## 2H-molybdenum disulphide, hydrogen-carbon pair (H_i–C_S), 2H polytype, at the measured lattice, charge -1, C3v symmetry, local vibrational mode: the 2nd highest of 5, a bend or wag of H across its bond to C, 2-fold degenerate
r²SCAN results
harmonic wavenumber: 847 cm-1
harmonic wavenumber (¹³C in place of ¹²C at the defect's C): 843 cm-1

## α-cristobalite SiO2(101) surface with 4.9 single silanol groups per nm², band of the Si-O stretch of OH bonded to Si (mixed with the bend of OH bonded to Si; motion of the slab's own bonds; the lower in wavenumber of 2 such; 7 modes per cell), 1.6 nm² supercell
r2SCAN+rVV10 results
remark: such values missed their lab check in r2SCAN+rVV10
harmonic wavenumber (intensity-weighted mean): 889 cm-1
harmonic wavenumber with D in place of H: 905 cm-1

## aluminum nitride, interstitial carbon, charge +2, C3v symmetry, local vibrational mode: the only one, mainly a stretch of N-C
HSE06 at r2SCAN's lattice results
harmonic wavenumber: 2120 cm-1

## silicon, carbon-bismuth pair (C_Si–Bi_Si), charge +1, C3v symmetry, local vibrational mode: the only one, 2-fold degenerate
RPBE at r2SCAN's lattice results
harmonic wavenumber (64-site cell, one k-point): 631 cm-1

## hydroxylated (-111) face of monoclinic-phase HfO2 with singly coordinated OH at 2.3 nm⁻² and bridging OH at 2.3 nm⁻², band of the antisymmetric C-H stretch of CH3 bonded to Si (mixed with the antisymmetric C-H stretch of CH3 bonded to N; 5 modes per cell) at the reacting site after the step O-H* + SiMe2(NMe2)2 → O-SiMe2(NMe2)* + HNMe2, 1.3 nm² supercell
GGA-PBEsol results
remark: such values missed their lab check in r2SCAN+rVV10; the product may have lower forms
harmonic wavenumber (intensity-weighted mean): 3019 cm-1

## β-Si3N4(0001) with 6.0 NH2 and 6.0 NH per nm², band of the rock of CH3 bonded to Si (mixed with the antisymmetric Si-C stretch of CH3 bonded to Si; the 2nd highest in wavenumber of 3 such; 2 modes per cell) at the reacting site after the step N-H* + SiMe2(NMe2)2 → N-SiMe2(NMe2)* + HNMe2, 1.5 nm² cell
r2SCAN+rVV10 results
remark: such values missed their lab check in r2SCAN+rVV10; the product may have lower forms
harmonic wavenumber (intensity-weighted mean): 781 cm-1
harmonic wavenumber with D in place of H: 692 cm-1

## gaseous TeO2⁺, doublet, cation of: tellurium dioxide
ωB97X-D3(BJ) results
harmonic wavenumber (mode 1 of 3 in ascending order): 223 cm-1
harmonic wavenumber (mode 2 of 3 in ascending order): 686 cm-1
harmonic wavenumber (mode 3 of 3 in ascending order): 996 cm-1

## α-aluminum oxide [R-3c, no. 167], silicon-nitrogen pair (Si_Al–N_O), charge 0, C1 symmetry, local vibrational mode: the only one, mainly a stretch of Si-N
PBEsol at r2SCAN's lattice results
remark: its lab check passed, but had no case like this
harmonic wavenumber: 953 cm-1

## gallium nitride, oxygen substituting for nitrogen, charge +1, C3v symmetry, local vibrational mode: the highest of 2, 2-fold degenerate, in a phonon gap
RPBE at r2SCAN's lattice results
remark: its lab check passed, but had no case like this
harmonic wavenumber: 430 cm-1

## gaseous SeOCl⁺, singlet, cation of: chlorooxoselenium
ωB97X-D3(BJ) results
harmonic wavenumber (mode 1 of 3 in ascending order): 291 cm-1
harmonic wavenumber (mode 2 of 3 in ascending order): 509 cm-1
harmonic wavenumber (mode 3 of 3 in ascending order): 1124 cm-1

## fluorinated wurtzite ZnO(10-10), with 11.9 F per nm², band of the symmetric Zn-F stretch of F bonded to two Zn (mixed with the skeletal bend at Zn bonded to two F and two O; 4 modes per cell), 1.3 nm² supercell
r2SCAN+rVV10 results
remark: such values missed their lab check in r2SCAN+rVV10
harmonic wavenumber (intensity-weighted mean): 439 cm-1

## gaseous RuH3⁺, triplet, rearranged, cation of: ruthenium trihydride
ωB97X-D3(BJ) results
harmonic wavenumber (mode 1 of 6 in ascending order): 367 cm-1
harmonic wavenumber (mode 2 of 6 in ascending order): 737 cm-1
harmonic wavenumber (mode 3 of 6 in ascending order): 1102 cm-1
harmonic wavenumber (mode 4 of 6 in ascending order): 1879 cm-1
harmonic wavenumber (mode 5 of 6 in ascending order): 2210 cm-1
harmonic wavenumber (mode 6 of 6 in ascending order): 2760 cm-1

## bare (0001)-oriented Ru, band of the rock of CH3 bonded to N (mixed with the skeletal bend at N bonded to two C and two Ru; Hf-N stretch of N bonded to two C and Hf; the 4th highest in wavenumber of 4 such; 2 modes per cell) at the reacting site after the step Hf(NMe2)4 → Hf(NMe2)3* + NMe2*, 1.0 nm² supercell
rev-vdW-DF2 results
remark: such values missed their lab check in r2SCAN+rVV10; the product may have lower forms
harmonic wavenumber (intensity-weighted mean): 505 cm-1

## gaseous SBr2, name: sulfur dibromide
ωB97X-D3(BJ) results
harmonic wavenumber (mode 1 of 3 in ascending order): 135 cm-1
harmonic wavenumber (mode 2 of 3 in ascending order): 437 cm-1
harmonic wavenumber (mode 3 of 3 in ascending order): 456 cm-1

## HfZrO4 [Pc], Ga on Hf's site next to interstitial H, polar orthorhombic phase, Hf and Zr in alternate (001) planes, charge 0, C1 symmetry, local vibrational mode: the 2nd highest of 2, a bend or wag of H across its bond to O
HSE06 at r2SCAN's lattice results
harmonic wavenumber: 1111 cm-1

## gaseous PbBr2, name: lead dibromide
ωB97X-D3(BJ) results
harmonic wavenumber (mode 1 of 3 in ascending order): 70 cm-1
harmonic wavenumber (mode 2 of 3 in ascending order): 223 cm-1
harmonic wavenumber (mode 3 of 3 in ascending order): 234 cm-1

## gaseous GeHF⁻, doublet, anion of: fluorogermylene
ωB97X-D3(BJ) results
harmonic wavenumber (mode 1 of 3 in ascending order): 513 cm-1
harmonic wavenumber (mode 2 of 3 in ascending order): 712 cm-1
harmonic wavenumber (mode 3 of 3 in ascending order): 1725 cm-1

## bare (110)-oriented Mo, band of the in-plane vibration of H bonded to three Mo (mixed with the up-and-down vibration of H bonded to three Mo; 2 modes per cell) at the reacting site after the step EtSH → SEt* + H* (EtSH dissociates at a bond to H), 1.1 nm² supercell
r2SCAN+rVV10 results
remark: such values missed their lab check in r2SCAN+rVV10; the product may have lower forms
harmonic wavenumber (intensity-weighted mean): 754 cm-1
harmonic wavenumber with D in place of H: 534 cm-1

## 4H-silicon carbide, hydrogen-carbon pair (H_i–C_Si), 4H polytype, charge +1, Cs symmetry, local vibrational mode: the 2nd highest of 6
HSE06 at r2SCAN's lattice results
remark: may lie within the host's longitudinal optical band
harmonic wavenumber (96-site cell, one k-point): 1035 cm-1

## otherwise H-covered Ge(110), band of the bend of GeH bonded to three Ge (4 modes per cell) at the reacting site before the step GeH3* → GeH* + H2(g) (at two bonded surface atoms (Ge-GeH3 and Ge-H)), 1.4 nm² cell
r2SCAN+rVV10 results
harmonic wavenumber (intensity-weighted mean): 565 cm-1
harmonic wavenumber with D in place of H: 403 cm-1

## gaseous PFBr, name: bromofluorophosphorus
ωB97X-D3(BJ) results
harmonic wavenumber (mode 1 of 3 in ascending order): 240 cm-1
harmonic wavenumber (mode 2 of 3 in ascending order): 452 cm-1
harmonic wavenumber (mode 3 of 3 in ascending order): 849 cm-1

## bare (0001)-oriented Co, band of the up-and-down vibration of H bonded to three Co (one mode per cell) at the reacting site after the step EtSH → SEt* + H* (EtSH dissociates at a bond to H), 0.8 nm² supercell
rev-vdW-DF2 results
remark: such values missed their lab check in r2SCAN+rVV10; the product may have lower forms
harmonic wavenumber: 1175 cm-1

## MgO [Fm-3m], interstitial H, charge +1, C3v symmetry, local vibrational mode: the highest of 2, mainly a stretch of O-H
HSE06 at r2SCAN's lattice results
harmonic wavenumber: 3558 cm-1